[SCAN+rVV10] monoclinic OsTlOCl₄ in C2/m, no. 12, +2% biaxial strain in the (100) plane: D(E) averaged from about 0.2 eV below to about 0.2 eV above E_F = 0.481 states/eV per atom